When Mn3Fe [Immm, No. 71] is calculated with r²SCAN, the B_0 is 91 GPa.
We ran r²SCAN on Ba2S3 [I4_1md, No. 109] and found that its magnetization M is 0.00 μB/atom.
We ran r²SCAN on the (0001) surface of Ti8AlC4 [P63/mmc] and found that its surface energy is 1.97 J m-2.
When CrTiO4 [I4_1md, No. 109] is calculated with r2SCAN+U, the G is 115 GPa and the modulus of elasticity is 297 GPa.
We ran r²SCAN on Ca3Pd [Pnma] and found that its crystallographic density D_x is 2.99 g/cm³, its E_compound − E_competing phases is 0 meV/atom, its E_coh per atom is 3.01 eV atom⁻¹ and its density of states at the Fermi level is 0.59 per eV per atom.
When Ba2(NO3)(OH)3 [P-62m, No. 189] is calculated with HSE, the calculated energy band gap is 4.38 eV.
When Hf2Co(110) surface [I4/mcm, No. 140] is calculated with r²SCAN, the E_vac − E_F is 3.67 eV.
When CsK2CoO2 [I4/mmm, No. 139] is calculated with r²SCAN, the atomic volume is 22.5 Å3/atom.
When L21 Ni2FeSi (double counting: fixed, bands: r2scan, kelvin: 600) is calculated with r2SCAN+DMFT at 600 K with a fixed double counting, the magnetic-ion PDOS normalized to the total DOS at the poorer DMFT gap edge (0 when the gap is absent or determined by a wide band) is 0.00 % and the site-averaged persistent magnetic moment μ_Fe in DMFT is 2.22 μ_B.
When InGa3O6 [Cm, No. 8] is calculated with r2SCAN+rVV10, the atomic volume is 11.4 Å3/atom.
We ran r²SCAN on InGa7O12 [P-1] and found that its B_0 is 174 GPa.
We ran r²SCAN on the (011) surface of BaSnS3 [Pnma] and found that its surface energy is 0.40 J m-2.
We ran r²SCAN on Gd3Ni6Ga2(310) surface [Im-3m, No. 229] and found that its surface energy is 1.56 J m-2.
When MgMn2I6 [P-31m] is calculated with r²SCAN, the r²SCAN-calculated μ_0M_s is 0.00 T.
When Th2NiP2 [P6_3/mmc, No. 194] is calculated with r²SCAN, the G is 70 GPa and the modulus of elasticity is 178 GPa.
We ran r²SCAN on Ca3Pd4P4 [Pmmm, No. 47] and found that its G is 48 GPa and its modulus of elasticity is 124 GPa.
We ran r²SCAN on Lu4Hf3O12 [P-1] and found that its heat of formation is -3.85 eV atom⁻¹.
We ran r²SCAN on Rb6O2Te [Fm-3m, No. 225] and found that its crystallographic density D_x is 3.22 g/cm³, its E_compound − E_competing phases is 87 meV/atom and its E_coh per atom is 2.42 eV atom⁻¹.
We ran r2SCAN+rVV10 on AgGa2AsSe2 [I-4m2, No. 119] and found that its G is 23 GPa and its modulus of elasticity is 62 GPa.
We ran r²SCAN on ScTe(20-23) surface [P6_3/mmc, No. 194] (remark: perhaps lowered by a distortion) and found that its surface energy is 0.69 J m-2.
When Pd4InSi [Pnma, No. 62] is calculated with GGA-PBEsol, the heat of formation is -0.63 eV atom⁻¹.
We ran r²SCAN on Na3Au2Sn [Fmm2, No. 42] and found that its G is 10.2 GPa and its modulus of elasticity is 28 GPa.
When InSb2Se3 [P-3m1] is calculated with vdW-DF-cx, the magnetization M is 0.00 μB/atom.
We ran r²SCAN on Zr2TiC2 [C2/m, No. 12] and found that its atomic volume is 14.6 Å3/atom.